Calculated properties

Crystal  Symmetry  Method  Result
HoSmNCl₃  C2/m, No. 12  r2SCAN+rVV10  occupation n_3p per Cl atom 5.4; centre of gravity of the occupied Cl 3p states with respect to the top of the valence band -3.49 eV
SnAlAg₃  P2₁/m, No. 11  r2SCAN meta-GGA  occupation n_5p per Sn atom 3.0; Sn 5p-band center vs. EF (occupied states) -3.45 eV